Computed values

Task: estimate the AM05 result for Ga$_{4}$AlBN$_{4}$BiSb in #8.
Answer: N(E) within ~0.4 eV of E$_{F}$ 0.224 states/eV per atom